First-principles data

* Ba4Ga2O7 [P2_1/c, #14], Cl at the O position, site 4e at 0.01 0.66 0.18, in the growth that favours it most: r²SCAN with HSE06 band edges formation energy with Fermi level at valence band top (charge +1) -1.77 eV
* Sn3O4 [P42/mbc], Cl on O's site, site 8g at 0.33 0.83 0.25, in the growth that favours it most: r²SCAN with HSE06 band edges formation energy with Fermi level at valence band top (charge +1) 0.14 eV
* C10H6N2O4 [P-1, #2], S at the O position, site 2i at 0.29 0.43 0.92, in equilibrium with the phases into which the crystal would decompose: r²SCAN+rVV10 with HSE06 band edges formation energy with Fermi level at valence band top (charge +1) 0.12 eV, formation energy with Fermi level at valence band top (charge 0) -0.09 eV
* monoclinic ZrO2 [P21/c], Si on Zr's site, in the growth that favours it most: r²SCAN with HSE06 band edges (remark: further charges may be stable) formation energy with Fermi level at valence band top (charge +4) -0.78 eV, formation energy with Fermi level at valence band top (charge +3) -0.10 eV, formation energy with Fermi level at valence band top (charge +2) 0.53 eV
* Li2W2O7 [P-1], Ta on W's site, site 2i at 0.19 0.95 0.84, in the growth that favours it most: r²SCAN with HSE06 band edges (remark: further charges may be stable) formation energy with Fermi level at valence band top (charge +2) 0.09 eV, formation energy with Fermi level at valence band top (charge 0) 2.36 eV, formation energy with Fermi level at valence band top (charge -1) 3.65 eV
* Sc2In4O9 [P-3c1], Cl on O's site, site 12g at 0.04 0.36 0.92, in the growth that favours it most: r²SCAN with HSE06 band edges (remark: further charges may be stable) formation energy with Fermi level at valence band top (charge +1) -1.22 eV
* beta-antimony trioxide, Cu interstitial, in the growth that favours it most: r²SCAN with HSE06 band edges formation energy with Fermi level at valence band top (charge +1) -0.26 eV
* tetragonal barium titanate [P4mm, #99], Hf at the Ba position, in the growth that favours it most: r²SCAN with HSE06 band edges (remark: further charges may be stable; By its imaginary polar vibration the perfect crystal would distort at 0 K, and these numbers are for the undistorted form) formation energy with Fermi level at valence band top (charge +1) -1.30 eV, formation energy with Fermi level at valence band top (charge 0) 2.01 eV
* Na3O3Sb [I-43m, #217], O self-interstitial, in the growth that favours it most: r²SCAN with HSE06 band edges formation energy with Fermi level at valence band top (charge +2) 1.42 eV
* AgInW2O8 [P2/c], Nb on W's site, in the growth that favours it most: r²SCAN with HSE06 band edges (remark: further charges may be stable) formation energy with Fermi level at valence band top (charge 0) 1.35 eV, formation energy with Fermi level at valence band top (charge -1) 2.30 eV
* AsMg2N3 [Cmc2_1, #36], O at the N position, site 8b at 0.15 0.19 0.41, in equilibrium with the phases into which the crystal would decompose: r²SCAN with HSE06 band edges formation energy with Fermi level at valence band top (charge +1) -0.57 eV
* barium arsenate [R-3m, #166], W at the As position, in the growth that favours it most: r²SCAN with HSE06 band edges formation energy with Fermi level at valence band top (charge +1) -3.37 eV, formation energy with Fermi level at valence band top (charge 0) 1.62 eV, formation energy with Fermi level at valence band top (charge -1) 6.86 eV
* BaSr2O3 [Immm], La on Ba's site, in the growth that favours it most: r²SCAN with HSE06 band edges (remark: further charges may be stable) formation energy with Fermi level at valence band top (charge +1) -3.39 eV, formation energy with Fermi level at valence band top (charge 0) 0.53 eV
* thoreaulite (O6SnTa2), W at the Ta position, in the growth that favours it most: r²SCAN with HSE06 band edges formation energy with Fermi level at valence band top (charge +1) -1.38 eV, formation energy with Fermi level at valence band top (charge 0) 0.63 eV, formation energy with Fermi level at valence band top (charge -1) 2.91 eV
* Ca3N3V [Cmcm, #63], O at the N position, site 8g at 0.19 0.62 0.25, in the growth that favours it most: r²SCAN with HSE06 band edges (remark: further charges may be stable) formation energy with Fermi level at valence band top (charge +1) -0.36 eV
* rutile tin dioxide, Sn self-interstitial, in the growth that favours it most: r²SCAN with HSE06 band edges (remark: further charges may be stable) formation energy with Fermi level at valence band top (charge +3) -2.67 eV, formation energy with Fermi level at valence band top (charge +2) 0.04 eV